DFT results

formula  symmetry  case  theory  remark  result
GaScIn2N4  I4/mmm  at 8 GPa  HSE06 hybrid DFT  without LO-TO splitting  ω_max(Γ) 636 cm⁻¹
AlNbRhRu  I4̄m2  -  DFT (PBEsol)  -  volume per atom 15 Å^3/atom
BrHILa  P6₃mc  -  vdW-DF3-opt1  -  elastic constant C13 8.58 GPa; elastic constant C33 27.46 GPa; elastic constant C44 7.58 GPa; polycrystalline Poisson's ratio ν (Hill average) 0.240
Cs₄H₄S₂SeTe  Cm  -  HLE17  doubtful  electron effective mass 0.95 m_0
TiNb2RuN4  Pmm2  -  mBEEF  -  volume per atom 11 Å^3/atom
CrH₅K₂  P4/mmm  -  PET-OMat-S (machine-learned potential)  not the ground state  elastic constant C44 12.02 GPa; maximum phonon frequency at Γ (simulation cell) 1505 cm⁻¹; polycrystalline Poisson's ratio ν (Hill average) 0.229; isotropic aggregate VP 4.632 km/s; transverse acoustic velocity vT in polycrystalline form 2.747 km/s; elastic Debye temperature θD 357.4 K
Mg5ZnO6  P-3m1  -  rSCAN  -  calculated minimum direct energy gap 4.256 eV
CN₄Ta₂Ti₃  P6̄m2  -  BEEF-vdW  -  average DOS within approximately ±0.2 eV of the Fermi level 0.850 states/eV per atom; largest on-site spin moment 0.000 μ_B
Hg₂P₄SiSn  I4̄  -  r2SCAN meta-GGA  -  frequency of the lowest Γ-point optical mode (negative values denote imaginary frequencies) 39.48 cm⁻¹; basal-plane (⊥ c) lattice thermal conductivity at T = 300 K 2.584 W/(m K)
Ca₂HfP₄Zr  P2/m  -  HSE06 hybrid DFT  -  average DOS within approximately ±0.2 eV of the Fermi level 0.067 states/eV per atom
AgAuInSn  I4̄m2  -  r2SCAN meta-GGA  -  theoretical density 10.66 g cm⁻³; mean distance to the closest neighbouring atom 3.058 angstrom; lattice constant a 4.325 angstrom; c-axis lattice parameter 8.963 angstrom; mean Sn-site bond distance (CN = 12) 3.096 angstrom
cubic cadmium peroxide  Pa3̄  biaxial ε∥ = -1.2%, (110) plane  r2SCAN meta-GGA  -  total energy per atom referenced to zero strain 1.833 meV atom⁻¹; average in-plane stress (tensile positive) -1.953 GPa
Ba₄GeP  P4/mmm  +5.4% [110]/[001] shear strain  DFT (PBEsol)  -  frequency of the lowest Γ-point optical mode (negative values denote imaginary frequencies) 32.08 cm⁻¹
4H hexagonal elemental silver  -  [112̄0] axis strained uniaxially by +2.4%  HISS  without LO-TO splitting  ω_max(Γ) 153 cm⁻¹
HfO₈TiZr₂  I4̄2m  biaxial ε∥ = +1%, (001) plane  DFT (PBEsol)  -  total energy per atom referenced to zero strain 3.397 meV atom⁻¹; average in-plane stress (tensile positive) 4.942 GPa
Ga₂In₂NSb₃  P3m1  -  LAK  -  average DOS within approximately ±0.2 eV of the Fermi level 0.131 states/eV per atom